trigonal At3 Cs2 K1 (P-3m1) | r²SCAN | hole mass (harmonic mean over directions) 1.325 m_e
orthorhombic ordered GaP0.4Sb0.6 (Imm2) | r²SCAN | hole mass (harmonic mean over directions) 0.113 m_e
Ag2BiSbSe4 (P2/m) | LMBJ | hole mass (harmonic mean over directions) 0.407 m_e
tetragonal Cd2 Ga1 Na1 S4 (I-42m) | r²SCAN | hole mass (harmonic mean over directions) 0.514 m_e
tetragonal Cd1 S3 Zn2 (I-4m2), +2.25% (001) biaxial strain, out-of-plane dimension fixed | LDA | hole mass (harmonic mean over directions) 0.308 m_e | energy relative to the unstrained cell 10.24 meV/atom | mean in-plane stress, positive in tension 3.378 GPa
trigonal Ag1 Al3 Li2 Te6 (P31m) | LAK | hole mass (harmonic mean over directions) 0.397 m_e
rhombohedral C2 Cs1 In1 S6 (R-3) | mBJ | hole mass (harmonic mean over directions) 1.855 m_e
tetragonal Se5 Tl2 (I4/m) | MS-PBEl | hole mass (harmonic mean over directions) 0.802 m_e
monoclinic Be1 Mg3 S2 Se1 Te1 (Cm) | r²SCAN (remark: doubtful) | hole mass (harmonic mean over directions) 0.591 m_e
tetragonal Bi1 Cl2 La1 O2 (P4mm) | GGA-PBEsol (remark: doubtful) | hole mass (harmonic mean over directions) 1.795 m_e
trigonal Al2 Ga1 In1 O6 (P-3m1) | r2SCAN+rVV10 | hole mass (harmonic mean over directions) 1.487 m_e
PbMg4SeTe4 (I4/mmm) | GGA-PBEsol | hole mass (harmonic mean over directions) 0.307 m_e | shear modulus (Hill average) 30.88 GPa | Young's modulus (Hill average) 76.93 GPa | elastic constant C11 90.20 GPa | elastic constant C12 38.40 GPa
PbHgZn2S4 (R3m) | LDA | hole mass (harmonic mean over directions) 0.494 m_e
Ca2HgSSe2 (Cmc21) | GGA-PBEsol | hole mass (harmonic mean over directions) 0.895 m_e | shear modulus (Hill average) 10.40 GPa | Young's modulus (Hill average) 28.84 GPa | Poisson's ratio (Hill average) 0.387 | longitudinal speed of sound in a polycrystal 3.529 km/s
monoclinic Ge1 Li2 Mg1 S2 Se2 (C2) | LDA (remark: doubtful) | hole mass (harmonic mean over directions) 0.681 m_e
monoclinic Al3 As1 In1 P1 Sb2 (Cm) | GGA-PBEsol | hole mass (harmonic mean over directions) 0.162 m_e | shear modulus (Hill average) 31.49 GPa | Young's modulus (Hill average) 80.57 GPa | highest zone-centre vibration of the computed cell 386.8 cm⁻¹ | energy of mixing from In4PAsSb2 and Al4PAsSb2 in the I-42m structure 1.670 meV/atom | Poisson's ratio (Hill average) 0.279
Pb3S2Se (P-3m1) | r²SCAN (remark: doubtful) | hole mass (harmonic mean over directions) 0.144 m_e
tetragonal Ag1 Ga1 Ge1 Se4 (I-4) | WC | hole mass (harmonic mean over directions) 0.234 m_e | shear modulus (Hill average) 18.87 GPa | Young's modulus (Hill average) 48.38 GPa | elastic constant C11 50.23 GPa | elastic constant C12 25.12 GPa
rhombohedral F6 Sn1 Sr1 (R-3m) | GGA-PBEsol (remark: doubtful) | hole mass (harmonic mean over directions) 2.724 m_e
triclinic Au2 Hg2 S5 Sc2 Te1 (P1) | r²SCAN (remark: doubtful: two programs disagree under PBEsol) | hole mass (harmonic mean over directions) 1.282 m_e
tetragonal At2 Cs1 Fr1 (P4/mmm) | r²SCAN (remark: doubtful) | hole mass (harmonic mean over directions) 0.896 m_e
GaAlB2Sb4 (Cm) | TASK | hole mass (harmonic mean over directions) 0.127 m_e
monoclinic Ga1 Li2 Mg2 O6 Tl1 (C2) | optB86b-vdW | hole mass (harmonic mean over directions) 1.060 m_e
BaSr2MgTe4 (P2/m) | r²SCAN | hole mass (harmonic mean over directions) 0.382 m_e
cubic Ca6 Ge1 O8 (Fm-3m) | vdW-DF (remark: doubtful) | hole mass (harmonic mean over directions) 1.462 m_e
trigonal Mg2 S3 Sr1 (P-3m1) | r²SCAN | hole mass (harmonic mean over directions) 0.517 m_e | shear modulus (Hill average) 42.23 GPa | Young's modulus (Hill average) 105.1 GPa | elastic constant C11 118.7 GPa | elastic constant C12 43.83 GPa
ScGaAu2O6 (P2/m) | GGA-PBEsol | hole mass (harmonic mean over directions) 2.716 m_e | shear modulus (Hill average) 61.49 GPa | Young's modulus (Hill average) 163.5 GPa | highest zone-centre vibration of the computed cell 783.6 cm⁻¹ | energy of mixing from ScAuO3 and GaAuO3 in the Cmmm structure 11.96 meV/atom | Poisson's ratio (Hill average) 0.330
monoclinic Cd2 Mg1 S1 Se1 Te1 (Cm) | r2SCAN+SOC | hole mass (harmonic mean over directions) 0.351 m_e
tetragonal ordered In0.4Al0.6P (I-4m2) | LDA | hole mass (harmonic mean over directions) 0.266 m_e
Cs2KRbAgAuP2 (P1) | rMGGAC (remark: doubtful) | hole mass (harmonic mean over directions) 2.025 m_e
rhombohedral potassium azide (R-3m) | LDA | hole mass (harmonic mean over directions) 1.895 m_e
Y4GaN5 (Immm) | GGA-PBEsol | hole mass (harmonic mean over directions) 0.421 m_e | shear modulus (Hill average) 84.56 GPa | Young's modulus (Hill average) 217.7 GPa | Poisson's ratio (Hill average) 0.287 | longitudinal speed of sound in a polycrystal 6.814 km/s